First-principles data

ordered PbS0.5Te0.5 in P1, selenium-on-sulfur substitution (site 2 of 3), 1 in 6; PBEsol; energy of substitution: -0.03 eV
MnFe3Ni8 in F222, molybdenum-on-iron substitution (next to 12 Ni), 1 in 9; r²SCAN+rVV10 (remark: doubtful: it includes the strain energy of another functional's geometry); energy of substitution: 0.56 eV
HfTi2GeO8 in Immm, phosphorus-on-oxygen substitution (next to 1 Hf and 2 Ti), 1 in 32; r²SCAN+D3(BJ)-ATM; energy of substitution: 7.72 eV
CuAu-type CuInS2, silver-on-indium substitution, 1 in 8; SevenNet-l3i5 (machine-learned potential); energy of substitution: 1.36 eV
SrBi2O6 in P-31m, barium-on-strontium substitution, 1 in 6; PBEsol; energy of substitution: 0.11 eV
TiSnPt2Se8 in P-1, antimony-on-selenium substitution (site 4 of 4), 1 in 16; optB88-vdW; energy of substitution: 1.23 eV
Nb4O5 in P4_2/nmc, arsenic-on-oxygen substitution (site 2 of 2), 1 in 20; MACE-MPA-0 (machine-learned potential); energy of substitution: 5.75 eV
HfZr4NbN6 in P3m1, selenium-on-nitrogen substitution (site 6 of 6), 1 in 18; optB88-vdW (remark: doubtful: it includes the strain energy of another functional's geometry); energy of substitution: 3.71 eV